* InGaZnO4 with an amorphous structure, O atom (bonded to 2 In and 1 Ga; 3.22 Å from the defect) at interstitial H (charge +1; as a hydroxyl; nearest metals Zn at 2.2 Å, In at 2.5 Å, In at 2.6 Å, Ga at 2.6 Å and In at 2.7 Å): r2SCAN (remark: such values missed their lab check; a learned potential made the glass) ¹⁷O quadrupole coupling C_Q (eQV_zz/h) 4.40 MHz, asymmetry ηQ of the quadrupole coupling tensor 0.70